Simulation summary

## Cs3Mo2Br9 [P63/mmc]
r2SCAN+U+rVV10 results
largest atomic moment: 2.23 μB
magnetisation: 0.00 T
lead of parallel spins over the best other order: -36 meV per magnetic atom

## iron rhodium sulfide (FeRhS4) [P21/c, No. 14]
r2SCAN results
density: 5.54 g/cm³
energy above competing phases: 64 meV/atom
cohesive energy: 4.13 eV/atom
states at Fermi level: 0.46 per eV per atom

## Tm6RuZn5 [Cmmm]
r2SCAN results
remark: 4f moments left out
net magnetic moment: 0.0 μB/atom

## K2SiAs2 [Ibam, No. 72]
r2SCAN+rVV10 results
formation energy: -0.6 eV/atom

## Er3GaS6 [Cmc21]
r2SCAN+rVV10 results
density: 5.79 g/cm³
energy above competing phases: -6 meV/atom
experiment: density = 5.83 g/cm³ (orthorhombic, X-ray density)

## barium zinc phosphide (Ba3Zn2P4) [C2/m, No. 12]
r2SCAN+rVV10 results
shear modulus: 32 GPa
Young's modulus: 81 GPa

## intermetallic Y3Cu2Ga9(011) [Immm, No. 71]
r2SCAN results
surface energy: 1.0 J/m2

## BaPd2In2 [P4/nmm]
r2SCAN, with independent particles results
film's extinction coefficient k at 248 nm: 1.56
film's refractive index n at 248 nm: 1.35

## intermetallic Na3In2Sn [P21/m, No. 11]
r2SCAN results
volume: 26 Å³/atom

## Rb2Mg2Te3 [Pnma], temperature: 300
r2SCAN+rVV10 results
lattice thermal conductivity in its best direction at 300 K by the Boltzmann equation in r2SCAN: 0.57 W/(m K)
mean lattice thermal conductivity with one isotope of each element at 300 K by the Boltzmann equation in r2SCAN: 0.49 W/(m K)
share of the heat-carrying phonons' scattering that is by four-phonon collisions at 300 K by the Boltzmann equation in r2SCAN: 11.3 %
free path beyond which half of the heat is carried at 300 K by the Boltzmann equation in r2SCAN: 8.8 nm
lattice thermal conductivity along a at 300 K by the Boltzmann equation in r2SCAN: 0.48 W/(m K)
lattice thermal conductivity along b at 300 K by the Boltzmann equation in r2SCAN: 0.40 W/(m K)

## CaMgPd [Pnma]
r2SCAN results
formation energy: -0.6 eV/atom

## La2CF [R-3m, No. 166]
r2SCAN results
shear modulus: 43 GPa
Young's modulus: 110 GPa

## defect chalcopyrite CdGa2S4 [I-4, No. 82]
Boltzmann equation in r2SCAN results
share of the lattice thermal conductivity that is tunnelling between modes at 300 K by the Boltzmann equation in r2SCAN: 0.84 %
ratio of the best direction's lattice thermal conductivity to the worst's at 300 K by the Boltzmann equation in r2SCAN: 1.01
lattice thermal conductivity in its worst direction at 300 K by the Boltzmann equation in r2SCAN: 7.21 W/(m K)
mean width of the phonons, as a share of their frequency, at 300 K by the Boltzmann equation in r2SCAN: 1.03 %
mean lattice thermal conductivity at 300 K by the Boltzmann equation in r2SCAN: 7.25 W/(m K)

## cadmium beryllium telluride (CdBe4Te5) [I-4m2, No. 119]
r2SCAN+rVV10 results
net magnetic moment: 0.0 μB/atom

## thallium magnesium tin telluride (Tl2MgSnTe4) [I-42m, No. 121], (110) surface plane
r2SCAN+rVV10 results
ionization energy: 4.6 eV

## magnesium zirconium nitride (MgZr5N6) [C2/m, No. 12]
r2SCAN results
phonon-limited resistivity at 300 K along the best direction in r2SCAN, with any correction for spin-orbit coupling: 18.74 μΩ cm